Calculated properties

Formula & Space group & Case & Functional & Remark & Result & expt. \\
\hline
tetragonal PtNi2CuGa4 & P4mm & - & DFT-r2SCAN & - & volumetric mass density 10.46 g/cm^3; nearest-neighbor distance averaged over all atoms 2.542 angstrom; lattice parameter a 2.991 angstrom; c-axis lattice parameter 11.63 angstrom; average first-shell bond length around the Ga site 2.728 angstrom & - \\
AmO2 & Fm-3m & - & DFT-PBEsol & without LO-TO splitting & highest phonon wavenumber at q = 0 (without LO–TO splitting) 436 cm-1 & - \\
B19 TiPt & - & +1% biaxial strain in the (100) plane & DFT-r2SCAN & - & longest Pt–X distance (X = first-shell neighbor) 2.932 angstrom; ε_⊥ (normal to the (100) plane) -0.861 % & - \\
joséite-B (Bi4Te2S) & - & - & PET-OMat-S+D3(BJ) (machine-learned potential) & - & elastic stiffness constant C44 32.70 GPa; Poisson's ratio (Voigt–Reuss–Hill average) 0.344 & - \\
orthorhombic Hf5ZrMnMg5 & Imm2 & - & DFT-HSE06 & - & average DOS within approximately ±0.4 eV of the Fermi level 0.459 states/eV per atom & - \\
InGa6As5P2 & Imm2 & - & DFT-r2SCAN & - & reciprocal of the direction-averaged inverse hole effective mass 0.152 m0 & - \\
cubic NbMn3Te4 & P-43m & - & DFT-PBEsol & doubtful & average DOS within approximately ±0.2 eV of the Fermi level 0.809 states/eV per atom & - \\
rhombohedral CsNa2Au3Sb2 & R-3m & - & PET-OMat-S (machine-learned potential) & - & lowest zone-center optical phonon frequency (negative if imaginary) 27.11 cm-1 & - \\
cubic CsRbCdNiF6 & F-43m & spins alternating (001) planes & HISS & doubtful: it includes the strain energy of another functional's geometry & total energy minus that of the run with ferromagnetic starting moments -1.20 meV per Ni atom & - \\
ZnLuAlSe4 & I-4 & - & DFT-HSE06 & - & theoretical direct band gap 3.632 eV; reciprocal of the direction-averaged inverse hole effective mass 1.529 m0 & - \\
monoclinic ordered Al0.5In1.5Ga2N3Sb & Pm & - & DFT-r2SCAN & - & volumetric mass density 6.209 g/cm^3; nearest-neighbor distance averaged over all atoms 2.098 angstrom; lattice parameter a 5.853 angstrom; lattice parameter b 3.339 angstrom; c-axis lattice parameter 13.69 angstrom; β (conventional cell) 102.2 degrees & - \\
tetragonal YLu2Cu3 & P4/mmm & - & mBEEF & doubtful: it includes the strain energy of another functional's geometry & enthalpy of formation -0.32 eV atom⁻¹ & - \\
orthorhombic strontium peroxide (SrO2) & Pnma & - & DFT-PBEsol & - & lattice parameter a 8.201 angstrom; lattice parameter b 4.873 angstrom; c-axis lattice parameter 5.145 angstrom; volumetric mass density 3.864 g/cm^3; nearest-neighbor distance averaged over all atoms 1.824 angstrom; d_min(O–first shell) 1.495 angstrom & SrO2 (I4/mmm): density 4.78 g/cm³ \\
monoclinic C8H4N2 & P21/c & at 1.5 GPa & HSE06+D3 & - & theoretical band-gap energy 4.06 eV & - \\
trigonal LiRhSe2 & P-3m1 & at 4 GPa & DFT-HSE06 & - & lattice parameter a 3.695 angstrom; c-axis lattice parameter 5.685 angstrom; volumetric mass density 6.614 g/cm^3; nearest-neighbor distance averaged over all atoms 2.524 angstrom; d_min(Se–first shell) 2.481 angstrom; longest Se–X distance (X = first-shell neighbor) 2.653 angstrom & - \\
trigonal CoNi2Cu2 & P-3m1 & - & AM05 & - & magnetic moment 0.52 μB per atom & - \\
L12 TiPd3 & Pm-3m & -3.6% uniaxial strain along [111], other dimensions held & WC+SOC & - & average DOS within approximately ±0.2 eV of the Fermi level 0.553 states/eV per atom; average band velocity magnitude at E_F 2.129 10⁵ m/s & - \\
orthorhombic Ba2BiTaO6 & Pmm2 & -3% uniaxial strain along [010] & DFT-PBEsol & - & lattice parameter a 4.027 angstrom; lattice parameter b 7.722 angstrom; c-axis lattice parameter 5.554 angstrom; volumetric mass density 7.312 g/cm^3; nearest-neighbor distance averaged over all atoms 2.128 angstrom; d_min(Bi–first shell) 2.217 angstrom & - \\
PtNb2Te6 & C2/m & at 2 GPa & rev-vdW-DF2 & - & theoretical band-gap energy 0.00 eV & - \\
rhombohedral BaZrN2 & R-3m & +1.6% biaxial strain in the (10-10) plane, other dimensions held & DFT-r2SCAN & - & strain energy per atom 8.927 meV atom⁻¹; average in-plane stress (tensile positive) 5.671 GPa & - \\
rhombohedral EuCa6 & R-3 & +2.4% biaxial strain in the (0001) plane & PET-OMat-S (machine-learned potential) & - & strain energy per atom 5.255 meV atom⁻¹; average in-plane stress (tensile positive) 0.773 GPa & - \\
monoclinic Hf3SSe3Te2 & Cm & -0.8% biaxial strain in the (100) plane & r2SCAN+D3(BJ) & - & strain energy per atom 0.821 meV atom⁻¹; average in-plane stress (tensile positive) -0.545 GPa & - \\
Hf2Zr2SSe7 & P3m1 & -1.5% biaxial strain in the (0001) plane & DFT-HSE06 & - & theoretical direct band gap 1.786 eV & - \\
ScGeBiTe4 & - & 2D slab, +1.5% biaxial strain in its plane & DFT-PBEsol & doubtful & EA 4.92 eV & - \\
trigonal Sn9Si2C & P3m1 & -1.6% uniaxial strain along [1-100] & DFT-r2SCAN & - & lattice parameter a 4.275 angstrom; c-axis lattice parameter 21.72 angstrom; volumetric mass density 5.431 g/cm^3; nearest-neighbor distance averaged over all atoms 2.567 angstrom; d_min(C–first shell) 2.204 angstrom; longest C–X distance (X = first-shell neighbor) 2.204 angstrom & - \\
trigonal Zr3Pt2NiSi3 & P3m1 & - & TASK & - & electron band mass 1.13 m0 & - \\
AuCuZn2 & Pmmn & -2.4% biaxial strain in the (001) plane, other dimensions held & DFT-HSE06 & - & average DOS within approximately ±0.2 eV of the Fermi level 0.203 states/eV per atom & - \\
tetragonal Pd6NiSn & P4/mmm & on the lattice of Pd6NiGa & DFT-r2SCAN & - & average DOS within approximately ±0.2 eV of the Fermi level 1.142 states/eV per atom & - \\
tetragonal HgTa2O6 & P42/mnm & +3% biaxial strain in the (001) plane & DFT-PBEsol & - & theoretical band-gap energy 2.08 eV & - \\
AlB2-type plutonium diboride & - & - & DFT-PBEsol & not the ground state & lattice parameter a 3.112 angstrom; c-axis lattice parameter 3.941 angstrom; volumetric mass density 13.35 g/cm^3; nearest-neighbor distance averaged over all atoms 2.087 angstrom; d_min(Pu–first shell) 2.667 angstrom; longest Pu–X distance (X = first-shell neighbor) 2.667 angstrom & a = 3.18, c = 3.94 Å (AlB2 type), density 12.47 g/cm³ (hexagonal) \\
MgCd3ZnS3Se2 & P1 & P1 order with 45% unlike pairs & WC & doubtful: it includes the strain energy of another functional's geometry & enthalpy of formation -0.78 eV atom⁻¹ & - \\
triclinic C9H5F3MoO3 & P1 & at 4 GPa & DD-r2SCANH & - & theoretical direct band gap 5.648 eV & - \\